Computed values

With r2SCAN on HSE06 geometries, we obtain for a carbon divacancy (VC–VC) in 4H-silicon carbide (4H polytype, charge -1, spin 1/2, on the quasi-cubic site of C and the quasi-cubic site of C, about C1 symmetry, nucleus: C with 4 Si at 1.86 to 1.89 Å, 4.79 Å from the atom with the most spin) (remark: in a test radical the isotropic part was over 25% off the all-electron value) a ¹³C isotropic hyperfine parameter a_iso of 23.6 MHz and a dipolar ¹³C hyperfine coupling constant T (A∥ = a_iso + 2T) of 2.61 MHz.